With MS-PBEl, we obtain for a neutral interstitial C atom in hexagonal Sc2SeTe [P-6m2] (48 atoms per supercell) a DOS near EF (about ±0.4 eV) of 0.613 states/eV per atom. Calculations on a (100)-oriented tetragonal AuBaGeIn2 surface [I4mm] (film thickness 9.3 Å) with HSEsol yield a calculated band-gap energy of 0.00 eV. With HSE12, we obtain for Si substituting for Ge in Ti3Ge [I4/mmm] (1 in 9) a DOS near EF (about ±0.4 eV) of 0.575 states/eV per atom. Calculations on a neutral S monovacancy (site 5 of 7) in trigonal S7SeSn3Ta [P3m1] (36 atoms per supercell) with r2SCAN+D3(BJ)-ATM yield a DOS near EF (about ±0.4 eV) of 0.152 states/eV per atom. With GGA-PBEsol, we obtain for a neutral Co monovacancy in tetragonal CoTi2W [P4/mmm] (32 atoms per supercell) a DOS near EF (about ±0.4 eV) of 0.921 states/eV per atom and a largest on-site spin moment of 0.000 Bohr magnetons. With r2SCAN+rVV10, we obtain for hexagonal MoSTe [P-6m2] a lattice parameter a of 3.346 Å and a unit cell dimension c of 13.33 Å. With r²SCAN, we obtain for a neutral In monovacancy in rhombohedral InSe3Y [R-3] (relative to the pure elements, supercell of 30 atoms) a defect formation enthalpy ΔHf of 4.94 eV. Calculations on a neutral interstitial N atom in orthorhombic AgPd2Sr5 [Fmmm] (32 atoms per supercell) with GGA-PBEsol (remark: doubtful: it relaxed to a cell whose proportions differ from the given one's by over 8%) yield a DOS near EF (about ±0.4 eV) of 0.555 states/eV per atom. Calculations on a (001)-oriented triclinic Ca2MnN3 surface [P-1] (film thickness 11.5 Å) with GGA-PBEsol yield a magnetic moment per atom of 0.16 μB/atom. With GGA-PBEsol, we obtain for rhombohedral AgCs3K2Sb2 [R-3m] a K0 of 15 GPa. Calculations on monoclinic CSi6Sn5 [C2] with r²SCAN yield a calculated band-gap energy of 0.00 eV. With N12, we obtain for Sc2SbBi [P63/mmc] (remark: doubtful) a DOS near EF (about ±0.4 eV) of 0.336 states/eV per atom. With HSE, we obtain for a neutral C interstitial in Ba2ScPbO6 [Fm-3m] (30-atom cell, from the pure elements) (remark: doubtful: it includes the strain energy of another functional's geometry) a defect formation enthalpy ΔHf of -5.48 eV. With HSE, we obtain for SrAuAg [P-6m2] (remark: doubtful: it includes the strain energy of another functional's geometry) an enthalpy of formation of -0.49 eV per atom. With r²SCAN, we obtain for Pb7S5Se2 [P-1] an enthalpy of formation of -0.68 eV per atom. With HSE, we obtain for a (001)-oriented tetragonal CdZr surface [P4/nmm] (film thickness 8.9 Å) a DOS near EF (about ±0.2 eV) of 1.148 states/eV per atom.